Calculated properties

α-Al2O3 (R-3c), pair made of a vacancy on the O sublattice and La on the Al site (V_O–La_Al), net spin 0 μB at charge 0 and 1 μB at charge -1 / DD-r2SCAN / mass-weighted displacement ΔQ between the charge states (0/-1) 2.33 amu^½ Å / largest displacement of an atom between the charge states (0/-1) 0.16 Å
monoclinic HfO2 (P21/c), interstitial W, net spin 0 μB at charge 0 and 1 μB at charge -1 / HSE06 (remark: the spin is unsure) / mass-weighted displacement ΔQ between the charge states (0/-1) 6.16 amu^½ Å / largest displacement of an atom between the charge states (0/-1) 0.47 Å
4H-SiC, pair made of H in an interstitial position and Cl on the C site (H_i–Cl_C), on the quasi-cubic site of C, net spin 0 μB at charge +2 and 1 μB at charge +1 / HISS / mass-weighted displacement ΔQ between the charge states (+2/+1) 1.66 amu^½ Å / largest displacement of an atom between the charge states (+2/+1) 0.29 Å
GaN, pair made of H in an interstitial position and P on the N site (H_i–P_N), net spin 1 μB at charge 0 and 0 μB at charge -1, in a metastable form at charge -1 / DD-r2SCAN (remark: one charge is never the lowest (negative U)) / mass-weighted displacement ΔQ between the charge states (0/-1) 2.36 amu^½ Å / largest displacement of an atom between the charge states (0/-1) 0.53 Å